Computed values

- β-Ga2O3, point defect Te_O, on the O site with 4 Ga neighbours at a mean 2.01 Å, net spin 0 μB at charge +6 and 1 μB at charge +5, in a metastable form at charge +5: HSE06 (remark: it has rearranged away from the named sites; the same atoms are lower as another defect; one charge is never the lowest (negative U); an unsure charge correction; one vibration describes it poorly; the host also self-traps holes; such barriers missed their lab check, and real ones can be far lower) classical activation energy for hole capture at charge +5, from the CC diagram 0.00 eV
- an O vacancy with added 2 H near the interface of amorphous Al2O3 on amorphous InGaZn4O7, 6.4 Å into the amorphous InGaZn4O7 from interface 1: HSE06 (remark: one site in one model) total spin magnetization in charge state 0 0.00 Bohr magnetons
- gaseous HfCl(OMe)2⁺, singlet, cation of: chlorodimethoxohafnium: ωB97X-D3(BJ) d(Hf–Cl) 2.302 Å, Hf–O distance (center to ligand) 1.854 Å, Cl–Hf–O angle 112 degrees, ∠O–Hf–O 112 degrees
- isolated neutral Te–Au atom pair, lowest electronic state found: scalar-relativistic r2SCAN energy of the second-lowest electron configuration found relative to the lowest at r = 0.4 Å 0.57 eV, energy of the second-lowest electron configuration found relative to the lowest at r = 0.5 Å 0.58 eV, energy of the second-lowest electron configuration found relative to the lowest at r = 0.6 Å 0.14 eV, energy of the second-lowest electron configuration found relative to the lowest at r = 0.8 Å 0.10 eV, energy of the second-lowest electron configuration found relative to the lowest at r = 0.9 Å 0.57 eV, energy of the second-lowest electron configuration found relative to the lowest at r = 1.2 Å 0.75 eV
- Pca2₁ Hf0.5Zr0.5O2 with 12.5% Nb on cation sites and 6.25% N on anion sites, stress-free, one quasi-random Hf14Zr14Nb4O60N4 cell, single domain, axis 1 the long one and 3 along the polarization as counted from fluorite: r²SCAN (remark: not checked against measurements) elastic constant C11 357 GPa, elastic constant C22 402 GPa, elastic constant C33 402 GPa, elastic constant C23 132 GPa, elastic constant C13 102 GPa, elastic constant C12 131 GPa
- amorphous multicomponent oxide with In, Ga and Zn cations in a mole ratio of 3:2:1, In atom (bonded to 5 O; 3.58 Å from the defect) at an O vacancy holding two H (charge 0; as two H on metals; the missing O was bonded to 2 In, 1 Ga and 1 Zn; nearest metals Zn at 1.9 Å, Ga at 2.1 Å, In at 2.5 Å, In at 3.1 Å and In at 3.6 Å): r²SCAN (remark: such values missed their lab check, which had only other elements; a learned potential made the glass) ¹¹⁵In NMR quadrupolar coupling parameter C_Q 190 MHz, asymmetry ηQ of the quadrupole coupling tensor 0.68
- isolated neutral Li–Tl atom pair, lowest electronic state found, relative to the separate atoms: scalar-relativistic CCSD(T) (remark: not checked against measurements; lacks spin-orbit coupling, which matters here) E_int at R = 1.3 Å 12.91 eV, E_int at R = 1.4 Å 8.937 eV, E_int at R = 1.5 Å 6.194 eV, E_int at R = 1.6 Å 4.276 eV, E_int at R = 1.8 Å 1.988 eV, E_int at R = 2 Å 0.765 eV
- PF3 on NiAl(110) with mixed Al/Ni termination, 0.94 nm² cell: rev-vdW-DF2 work function at an adsorbate density of 4.3 nm⁻² 5.24 eV, average Bader charge per adsorbate at a coverage of 4.3 nm⁻² -0.08 e, work function at an adsorbate density of 5.3 nm⁻² 5.24 eV, average Bader charge per adsorbate at a coverage of 5.3 nm⁻² -0.12 e